First-principles data

With RPBE on r2SCAN geometries, we obtain for the recoil ejection of Cl from the surface of initially bare Si(100), with buckled dimers (p(2×2)), then modified (added HCl: 3.4 per nm²) (kick along the outward normal to the Cl atom, which has 1 Cl-Si bond to the surface and is outermost, 1.18 nm² cell at 0 K) (remark: the same calculation in r2SCAN missed its lab check on differences between elements' cohesive energies) a frozen-atom removal energy (to take neutral Cl far away with every atom frozen) of 3.87 eV.

With PBEsol on r2SCAN geometries, we obtain for the recoil ejection of Cl from the surface of Cl-modified Cu(110) (8.4 Cl nm⁻² added to the bare surface) (outermost Cl atom with 2 Cl-Cu bonds to the surface, recoil along the outward surface normal, 0.72 nm² cell, 0 K) (remark: the same calculation in r2SCAN missed its lab check on differences between elements' cohesive energies) a frozen-atom removal energy (to take neutral Cl far away with every atom frozen) of 3.72 eV.

With HSE06 on r2SCAN geometries, we obtain for the recoil ejection of F from the surface of amorphous HfO2 with 6.7 OH per nm², then modified (OH replaced by F: 0.8 per nm²) (PKA: outermost F with 1 F–Hf bond to the surface, direction: outward normal, cell: 1.19 nm², temperature: 0 K) (remark: not checked against measurements; a learned potential made the glass) a frozen-atom removal energy (to take neutral F far away with every atom frozen) of 7.21 eV.

With r2SCAN meta-GGA, we obtain for the recoil ejection of O from the surface of α-cristobalite SiO2(101) slab bearing 4.9 fluorine atoms per square nanometer (kick 50° from the outward normal at a random open azimuth to the O atom, which has 2 O-Si bonds to the surface and lies 1.42 Å below the highest atom, 1.63 nm² cell at 0 K) (remark: not checked against measurements) a frozen-atom removal energy (to take neutral O far away with every atom frozen) of 9.50 eV.

Calculations on the recoil ejection of Si from the surface of clean Si0.5Ge0.5(100) p(2x2) slab with tilted dimers (Si atom 0.88 Å below the topmost atom, with 3 Si-Ge bonds to the surface, recoil along the outward surface normal, 1.22 nm² cell, 0 K) with HSE06 on r2SCAN geometries (remark: not checked against measurements) yield a frozen-atom removal energy (to take neutral Si far away with every atom frozen) of 6.00 eV.